CaAuIn [Pnma] by DFT-r2SCAN => shear modulus G 24 GPa, Young's modulus E 64 GPa
Ta₂VB₄ [Immm] by DFT-PBEsol => shear modulus G 220 GPa, Young's modulus E 530 GPa
ordered ScGa₀.₅Al₀.₅ [Fm3̄m] by DFT-PBEsol => shear modulus G 39 GPa, Young's modulus E 101 GPa
BaAu₃Ga₂ [Cmcm] by DFT-r2SCAN => shear modulus G 21 GPa, Young's modulus E 58 GPa
Sr₁₅Ni₁₆TaO₄₈ [P1] by r2SCAN+U => shear modulus G 44 GPa, Young's modulus E 112 GPa
Ba24Cr7MoO48 [Cm] by DFT-r2SCAN => shear modulus G 16 GPa, Young's modulus E 41 GPa
YTi₇Si₈O₂₈ [P1] by r2SCAN+U => shear modulus G 68 GPa, Young's modulus E 180 GPa
ordered HgSe₀.₈S₀.₂ [P3m1] by r2SCAN+rVV10 => shear modulus G 12 GPa, Young's modulus E 34 GPa
Zn16RhSi15O48 [P1] by DFT-r2SCAN => shear modulus G 49 GPa, Young's modulus E 122 GPa
TiMo₄ [R3̄m] by DFT-r2SCAN => shear modulus G 100 GPa, Young's modulus E 262 GPa
orthorhombic Cu2GeSe3 [Imm2] by r2SCAN+rVV10 => shear modulus G 29 GPa, Young's modulus E 76 GPa
CdI2-type HfTe₂ by r2SCAN+rVV10 => shear modulus G 21 GPa, Young's modulus E 50 GPa
Al2Si2O5(OH)4 [Cc] by r2SCAN+D4 => shear modulus G 26 GPa, Young's modulus E 68 GPa [expt.: Al2Si2O5(OH)4 (kaolinite, P1): shear modulus 19.7 GPa, Young's modulus 51.97 GPa]
Cu₃Mo₂O₈(OH)₂ [P1̄] by r2SCAN+U => shear modulus G 26 GPa, Young's modulus E 64 GPa
HfZr₂N [C222₁] by r2SCAN+rVV10 => shear modulus G 74 GPa, Young's modulus E 190 GPa
BaCa₂I₆ [P3̄1m] by DFT-r2SCAN => shear modulus G 6 GPa, Young's modulus E 17 GPa
SrAu₅Hg [I4̄m2] by DFT-r2SCAN => shear modulus G 16 GPa, Young's modulus E 46 GPa
BaZn3 [Pmmn] by r2SCAN+rVV10 => shear modulus G 19 GPa, Young's modulus E 49 GPa
Ca₃VN₃ [Cmcm] by DFT-r2SCAN => shear modulus G 55 GPa, Young's modulus E 138 GPa
Co2MnGa [P4/mmm] by DFT-r2SCAN => shear modulus G 95 GPa, Young's modulus E 244 GPa
LiH₉C₅O₂ [P2₁/c] by r2SCAN+rVV10 => shear modulus G 6 GPa, Young's modulus E 16 GPa
KPtN [P4₂/mmc] by DFT-r2SCAN => shear modulus G 39 GPa, Young's modulus E 100 GPa
V₂FeSi [Ama2] by DFT-r2SCAN => shear modulus G 120 GPa, Young's modulus E 293 GPa
Sc₃Mg₄Al [Immm] by DFT-r2SCAN => shear modulus G 33 GPa, Young's modulus E 82 GPa
Zn₄Sn₃WP₁₆O₄₈ [P1] by DFT-r2SCAN => shear modulus G 20 GPa, Young's modulus E 51 GPa
MgSnBi₂ [I4̄2d] by r2SCAN+rVV10 => shear modulus G 13 GPa, Young's modulus E 36 GPa
Ca3Si2O7 [P21/c] by r2SCAN+rVV10 => shear modulus G 50 GPa, Young's modulus E 127 GPa
ZrTaBe₄ [P6/mmm] by DFT-r2SCAN => shear modulus G 128 GPa, Young's modulus E 296 GPa
HeLu₂Hf₂O₇ [Fd3̄m] by DFT-r2SCAN => shear modulus G 102 GPa, Young's modulus E 259 GPa
PbY₂I₂ [R3̄m] by r2SCAN+rVV10 => shear modulus G 15 GPa, Young's modulus E 37 GPa
Sr₄PdZn₃ [Pmm2] by DFT-r2SCAN => shear modulus G 13 GPa, Young's modulus E 33 GPa
GaTi₁₅O₃₂ [P4̄m2] by DFT-PBEsol => shear modulus G 55 GPa, Young's modulus E 150 GPa